Simulation summary

α-cristobalite SiO2(101) with 4.9 Q3 silanols (single Si-OH) per nm², reaction O-Sc(C5H5)2* + O3 → O-Sc(C5H5)(C5H5O3)* (oxidant's insertion; following O-H* + ScCp3 → O-Sc(C5H5)2* + CpH; the grafted Sc is bonded to one O and one OH of the surface), in-plane supercell area 1.63 nm² by HSE06-D3(BJ)//r2SCAN+rVV10 (remark: not checked against measurements; its electronic state is in doubt) -> pre-reaction adsorption energy, negative when bound -0.29 eV
Mn substituting for Si at the (131) twin boundary in C54 TiSi2, 1.37 solute atoms per nm², with a the shortest axis and c the longest by GGA-PBEsol (remark: not checked against measurements) -> minimum E_seg with respect to an equivalent bulk TiSi2 site (negative if bound) -0.82 eV
zinc-blende AlAs (F-43m), Be on Al's site next to a vacancy of As, charge +2, C3v symmetry, local vibrational mode: the highest of 2 found about its light atoms, 2-fold degenerate by PBEsol at r2SCAN's lattice -> harmonic vibrational frequency (64-site supercell, single k-point) 574 1/cm
cluster of 3 Re atoms on the clean rutile TiO2(110) surface, adsorption only, no surface reaction by rev-vdW-DF2 (remark: the same calculation in r2SCAN+rVV10 missed its lab check; depends on the slab's thickness; the flat form isn't level) -> heaped or upright minus flat-lying energy difference -0.47 eV
In-Ga-O in the amorphous phase (In:Ga at. ratio 3:1), O atom (neighbours Ga at 1.90 Å (which has 5 O), In at 2.12 Å (5 O), In at 2.18 Å (6 O)), pristine structure from quench run 8 by r2SCAN ΔSCF (remark: not checked against measurements; a learned potential made the glass) -> O 1s core-level binding energy shift relative to the O average in the defect-free film -0.14 eV
HZO (Pc, monoclinic), Sc-on-Hf substitution complexed with a N-on-O substitution (Sc_Hf–N_O), polar orthorhombic phase, Hf and Zr in alternate (001) planes, charge +2, on the O site with 2 Hf at 2.04 to 2.13 Å and 1 Zr at 2.17 Å, atom: Sc with 6 O at 2.01 to 2.25 Å and 1 N at 2.09 Å, part of the defect by r²SCAN -> ground-state q_Bader(Sc) 2.02 e
atomic hydrogen occupying a subsurface interstice of aluminum/ruthenium-terminated RuAl(110), most favorable subsurface site in the top 2.15 Å for the most weakly adsorbed atom at a coverage of 10.5 H atoms per nm² (8 per supercell), the rest left on the surface by RPBE on rescaled rev-vdW-DF2 geometries (remark: the same calculation in rev-vdW-DF2 missed its lab check on pure metals) -> ΔE vs. H(ads) 0.95 eV
polar orthorhombic ZrO2 (space group 29) with cation-site Ga at 6.25% and compensating O vacancies on 1.56% of the O sublattice, on a (001) polar-phase template at -1% epitaxial strain, in its own energetically favored orientation, one Zr30Ga2O63 quasirandom configuration by r²SCAN (remark: not checked against measurements) -> energy relative to the polar o-phase (Pca2_1) film 0.0 meV per formula unit
clean (10-10) surface of wurtzite ZnO, F atom (bonded to 2 Zn of the surface) of reacted ClF3 (split into ClF2 (on O and Zn) and F (on Zn)), adsorbed at an areal density of 0.75/nm² by r2SCAN ΔSCF on r2SCAN+rVV10 geometries (remark: its lab check passed, but had no case like this; other products may be lower) -> F 1s BE (vs. E_vac of the adsorbate-free surface, one-point calibration to experiment) 688.86 eV
monoclinic zirconia (P21/c, monoclinic), Nb-on-Zr substitution complexed with a La-on-Zr substitution (Nb_Zr–La_Zr), charge -1, spin 1/2, about C1 symmetry, nucleus: Zr with 7 O at 2.06 to 2.27 Å, 3.4 Å from the atom with the most spin by DD-PBE0 on HSE06 geometries (remark: hardly checked against measurements for such a metal; the isotropic part lacks core polarization) -> axial hyperfine parameter b of ⁹¹Zr (defined by A∥ = a + 2b) -0.52 MHz
amorphous oxide with a metal composition of In:Ga:Zn = 1:4:1, metal with a share of the trapped electrons at interstitial H (charge -1; with two electrons trapped on metals) by LAK ΔSCF on r2SCAN geometries (remark: not checked against measurements; a learned potential made the glass; some sites may ionize in a larger cell; some sites include a lasting rearrangement of the glass; most sites are probably less stable than at charge +1) -> Zn 2p ΔBE spread (1σ over the 6 selected sites that are Zn) 0.23 eV
elementary step SiCl2N(CH3)2* + * → N(CH3)2* + SiCl2* on Si-terminated Mo5Si3(110) by rev-vdW-DF2 -> d_TS(N-Si), breaking bond 2.84 Å, rigid-slab imaginary frequency at the first-order saddle point, given as a positive number 156 1/cm, q_ads(TS), net Bader charge -0.80 e, zero-point energy contribution to the forward activation barrier -0.07 eV
N_O near the Al2O3/Al0.25Ga0.75N(0001) interface, Al0.25Ga0.75N(000-1)/a-Al2O3, N face, interface 2, 1.7 Å into a-Al2O3, site coordinated by 3 Al by HSE (remark: one site in one model; this method missed its lab check) -> isotropic 14N hyperfine parameter at the most spin-polarized atom in charge state +2 34.0 MHz
In-Ga-O in the amorphous phase (In:Ga at. ratio 1:5), O atom (bonded to 3 Ga at 1.83 to 2.02 Å), pristine structure from quench run 6 by HSE06 on r2SCAN geometries (remark: such values missed their lab check; a learned potential made the glass) -> nuclear quadrupole coupling constant C_Q of ¹⁷O 4.25 MHz
a single Ag adatom on θ-TaN(0001), with a full layer of NH in the places of the next N by rev-vdW-DF2 (remark: an idealized termination) -> closest H separation at the diffusion saddle point (lowest-barrier hop) 2.39 Å, transition-state height above the clean surface's topmost atom, for the lowest-barrier hop 1.93 Å, Bader charge at the transition state for the most favourable hop -0.20 e, adatom local spin magnetic moment, magnitude, by Hirshfeld analysis at the saddle of the minimum-barrier hop 0.00 μ_B
cubic zinc selenide, N-on-Se substitution complexed with a Cl-on-Se substitution (N_Se–Cl_Se), net charge 0 e by r²SCAN (remark: such values missed their lab check, which had only other elements) -> mean initial-state Se 3d binding energy shift of 4 atoms at 5.2 Å from the defect centre, relative to the pristine crystal -0.15 eV, Se 3d binding energy shift relative to defect-free bulk in the initial-state approximation (single atom 6.0 Å from the defect centre) -0.14 eV
cubic Y2O3 (Ia-3), Bi on Y's site, on the Y site with 6 O neighbours at a mean 2.28 Å, net spin 1 μB at charge +1 and 0 μB at charge 0 by DD-r2SCAN (remark: one charge is never the lowest (negative U); such values missed their lab check) -> energy released on relaxing charge state +1 from the equilibrium geometry of charge state 0 to its own 1.05 eV, mean number of phonons emitted (Huang–Rhys factor) on relaxing in charge state +1 from the charge 0 geometry 18, 1D effective phonon energy ħΩ, charge +1, +1/0 CCD 54 meV, energy released on relaxing charge state 0 from the equilibrium geometry of charge state +1 to its own 1.16 eV, mean number of phonons emitted (Huang–Rhys factor) on relaxing in charge state 0 from the charge +1 geometry 20, 1D effective phonon energy ħΩ, charge 0, +1/0 CCD 54 meV
the gas-phase dissociative electron attachment e⁻ + PtCl2(PMe3) → PtCl2⁻ + PMe3 by PBE0-D3(BJ)//ωB97X-D3(BJ) (remark: not checked against measurements) -> 0 K thermochemical threshold energy -0.33 eV
H-passivated 2×1 Si(100) surface with each dimer atom capped by a single H, one impact of a neutral 50 eV Ar atom, perpendicular incidence, path 0.35 Å from H lying 1.4 Å above the top and 0.28 Å from Si lying at the top itself, slab temperature 0 K, at the time of largest force on the projectile by r2SCAN molecular dynamics (remark: one trajectory, not a mean) -> projectile force F_proj 59.5 eV/Å, projectile–Si nearest-neighbor distance 1.42 Å, projectile position along the inward surface normal, with the highest host atom as zero -1.04 Å, kinetic energy carried by the projectile 16.01 eV
reactant complex (RC) for the ligand-exchange reaction RuH2Cl2 + AlH3 → RuH3Cl + AlH2Cl in the gas phase, on the triplet surface by ωB97M-V//ωB97X-D3(BJ) (remark: not checked against measurements) -> enthalpy at 298 K with respect to the infinitely separated reactants -77.4 kJ/mol
wurtzite gallium nitride (P63mc, hexagonal), Zn-on-Ga substitution complexed with a Li-on-Ga substitution (Zn_Ga–Li_Ga), M_tot = 1 μ_B at q = -2, M_tot = 0 μ_B at q = -3 by DD-r2SCAN (remark: the pair isn't bound at some charges; such values missed their lab check) -> energy released on relaxing charge state -2 from the equilibrium geometry of charge state -3 to its own 0.66 eV, mean number of phonons emitted (Huang–Rhys factor) on relaxing in charge state -2 from the charge -3 geometry 16, 1D effective phonon energy ħΩ, charge -2, -2/-3 CCD 37 meV, energy released on relaxing charge state -3 from the equilibrium geometry of charge state -2 to its own 0.76 eV, mean number of phonons emitted (Huang–Rhys factor) on relaxing in charge state -3 from the charge -2 geometry 16, 1D effective phonon energy ħΩ, charge -3, -2/-3 CCD 43 meV
C_Si defect near the polar-face SiO2/4H-SiC interface, a-SiO2/4H-SiC(000-1) C-face, interface 2, 5.2 Å into the a-SiO2, site bonded to 4 O by HSE (remark: one site in one model; one charge is only metastable; this method missed its lab check; includes rebonding) -> ε_vert(-1 → 0) − E_VBM of 4H-SiC 0.54 eV, E(q = 0, geometry of q = -1) − E(q = 0, relaxed geometry) 4.85 eV, total mass-weighted displacement, 0/-1 10.3 amu^½ Å
(0001) LaF3, ligand transfer F* + BF2Cl → Cl* + BF3, which hands Cl to a top La atom (originally bonded to 9 F), 1.33 nm² slab cell by RPBE//r2SCAN+rVV10 (remark: r2SCAN+rVV10 missed its lab check on barriers; a higher saddle may lie on the way; a lower path may exist; a more strongly bound state lies off this path) -> highest overall barrier between any state and a later state, with the desorption step counted 0.14 eV
Ta4N5 (I4/m, tetragonal), Ge-on-Ta substitution (Ge_Ta), element-rich limits at μ_i = μ_i(pure element) or where a vacancy formation energy reaches zero, other compounds neglected by optB86b-vdW on r2SCAN geometries (remark: not checked against measurements) -> heat of solution of bulk germanium at the Ta-rich limit 4.61 eV, heat of solution of bulk germanium at the N-rich limit 2.06 eV